We ran HSE06+D3(BJ) on an N vacancy with added F near the interface of h-BN on monolayer WSe2 (1.9 Å into the h-BN from interface 1) (remark: one site in one model; includes a wider rearrangement of the stack; its depth differs with its charge; not checked against measurements) and found that its E_b(F) at constant q = 0 (vs. free F atom, E_b > 0 means bound) is 6.03 eV, its binding energy relative to a free F atom, positive if bound, Fermi level at the gap center of 1L WSe2 is 5.23 eV and its atomic F binding energy (positive if bound), E_F at the CBM of single-layer WSe2 is 6.03 eV.
We ran HSE06 hybrid DFT on an interfacial N dangling bond backed by three Ga, with F added, in Al2O3/GaN(0001) (d = 1.2 Å into GaN, interface 2: N-polar GaN(000-1)/Al2O3) (remark: one site in one model; the site was built around H, so may be tight; a lower structure may be missing; not checked against measurements) and found that its E_b(F) at constant q = 0 (vs. free F atom, E_b > 0 means bound) is 2.64 eV and its binding energy of F in the p-type limit (E_F at the GaN VBM, free-atom reference, positive if bound) is 2.64 eV.
When (V_N + F) near the interface of GaN(0001) with overlying HfO2 (d = 1.5 Å into GaN, interface 1: Ga-polar GaN(0001)/HfO2) is calculated with HISS (remark: one site in one model; the defect moves or rebonds away from this site; includes a wider rearrangement of the stack; not checked against measurements), the E_b(F) at constant q = +2 (vs. free F atom, E_b > 0 means bound) is 4.38 eV, the E_b(F) at constant q = +1 (vs. free F atom, E_b > 0 means bound) is 2.83 eV, the binding energy of F in the p-type limit (E_F at the GaN VBM, free-atom reference, positive if bound) is 2.27 eV and the BE w.r.t. free F atom (positive = bound, midgap E_F in GaN) is 4.19 eV.
We ran r2SCAN meta-GGA on a V_N–F pair near the Si3N4/GaN heterointerface on the polar faces (d = 1.4 Å into GaN, interface 1: Ga-polar GaN(0001)/Si3N4) (remark: one site in one model; not checked against measurements) and found that its E_b(F) at constant q = +2 (vs. free F atom, E_b > 0 means bound) is 6.41 eV, its E_b(F) at constant q = +1 (vs. free F atom, E_b > 0 means bound) is 3.94 eV, its E_b(F) at constant q = 0 (vs. free F atom, E_b > 0 means bound) is 4.56 eV, its binding energy of F in the p-type limit (E_F at the GaN VBM, free-atom reference, positive if bound) is 6.27 eV, its BE w.r.t. free F atom (positive = bound, midgap E_F in GaN) is 5.09 eV and its binding energy relative to an isolated F atom with the Fermi level at the conduction band minimum of GaN (positive = bound) is 4.56 eV.